Computed values

| Compound | Case | Theory | Remark | log10 of the reactive uptake coefficient at 300 °C, excluding site blocking by the layer |
|---|---|---|---|---|
| CH3CH(CH3)OH* → CH3CH(CH2)OH* + H* on Ru(0001) precovered with 1.3 dmpd nm⁻² | 1.59 nm² cell, dmpd: 2,4-dimethylpentadienyl | harmonic transition-state theory on optB88-vdW//rev-vdW-DF2 | the same calculation in rev-vdW-DF2 missed its lab check on clean surfaces' barriers; any barrier to entering the layer is left out; may be too fast, as any rise to the separated fragments isn't counted | -3.2 |